{"formula": "GaIr", "sg": "C2/m, monoclinic", "case": "(100) surface", "xc": "r²SCAN", "surface energy σ [J m-2]": 1.31}
{"formula": "HfLuN2", "sg": "R-3m, rhombohedral", "case": "(10-17) surface", "xc": "PBEsol", "work function φ [eV]": 2.69}
{"formula": "Sc2TeSe2", "sg": "R-3m, rhombohedral", "xc": "r²SCAN", "enthalpy of formation [eV/atom]": -1.72}
{"formula": "ScRbO2", "sg": "P63/mmc, hexagonal", "case": "(0001) surface", "xc": "r2SCAN+rVV10", "remark": "may be polar", "surface energy σ [J m-2]": 2.57}
{"formula": "RhCu8La7O16", "sg": "P-1, triclinic", "xc": "r2SCANh", "calculated smallest direct band-gap energy E_g,dir [eV]": 2.88, "crystallographic density D_x [g/cm³]": 5.60, "ΔE vs. competing phases [meV per atom]": 50}
{"formula": "Zr2RhTe6", "sg": "P-3m1, trigonal", "xc": "r²SCAN", "crystallographic density D_x [g/cm³]": 6.54, "ΔE vs. competing phases [meV per atom]": 21, "atomization energy per atom [eV/atom]": 4.23, "density of states at the Fermi level [per eV per atom]": 0.34}
{"formula": "Hf8C3N4", "sg": "C2/m", "xc": "HSE06", "calculated energy band gap [eV]": 0.00}
{"formula": "cotunnite HfO2", "sg": "Pnma", "xc": "r²SCAN", "calculated energy band gap [eV]": 3.98, "experiment": "HfO2 (phase not stated): band gap 5.8 eV (approximate)"}
{"formula": "titania (TiO2)", "sg": "P21/m, monoclinic", "xc": "r²SCAN", "net spin moment [μB per atom]": 0.00}
{"formula": "Fe5Rh2Pd3", "sg": "C2/m", "xc": "r²SCAN", "calculated energy band gap [eV]": 0.00}
{"formula": "Sc2GeTe", "sg": "R-3m, rhombohedral", "case": "(10-14) surface", "xc": "r²SCAN", "work function φ [eV]": 4.19}
{"formula": "cubic lithium iodide", "xc": "HSE06", "calculated smallest direct band-gap energy E_g,dir [eV]": 5.38, "experiment": "band gap 6.1 eV (NaCl structure)"}
{"formula": "La2Be30Si3", "sg": "P-6", "xc": "r²SCAN", "shear modulus [GPa]": 111, "elastic modulus (E) [GPa]": 248}
{"formula": "Zr8O2N3", "sg": "C2/m, monoclinic", "xc": "r²SCAN", "enthalpy of formation [eV/atom]": -1.80}
{"formula": "Pd3Se4", "sg": "Fd-3m, cubic", "xc": "r²SCAN", "net spin moment [μB per atom]": 0.00}
{"formula": "TcWTaC2N", "sg": "Amm2, orthorhombic", "xc": "r²SCAN", "shear modulus [GPa]": 263, "elastic modulus (E) [GPa]": 643}
{"formula": "CuNiY5LaGe4", "sg": "P2/c, monoclinic", "xc": "r²SCAN", "remark": "the magnetic order is undecided", "max. atomic moment [μB]": 0.11, "magnetization [T]": 0.04, "spin polarization ratio at the Fermi energy (absolute value) [%]": 22}
{"formula": "Zr2ScCsN4", "sg": "P63/mmc, hexagonal", "xc": "r2SCAN+rVV10", "crystallographic density D_x [g/cm³]": 6.00, "atomization energy per atom [eV/atom]": 6.21}
{"formula": "BaRhPd7Bi24", "sg": "R3", "xc": "r2SCAN+rVV10", "net spin moment [μB per atom]": 0.00}
{"formula": "SnCu2Na", "sg": "P-3m1, trigonal", "xc": "r2SCAN+rVV10", "enthalpy of formation [eV/atom]": -0.03}
{"formula": "Ga7InMg4Te16", "sg": "P1, triclinic", "case": "(010) surface", "xc": "r²SCAN", "remark": "may be polar", "surface energy σ [J m-2]": 0.39}
{"formula": "BaIr2O6", "sg": "R3", "case": "neutral O vacancy, O-rich", "xc": "r²SCAN", "E_f [eV]": 2.56}
{"formula": "KBeAs", "sg": "P4/nmm", "xc": "r2SCAN+rVV10", "crystallographic density D_x [g/cm³]": 3.27, "ΔE vs. competing phases [meV per atom]": 73, "atomization energy per atom [eV/atom]": 3.10}
{"formula": "Ti7C6N", "sg": "C2/m, monoclinic", "xc": "r²SCAN", "enthalpy of formation [eV/atom]": -1.14}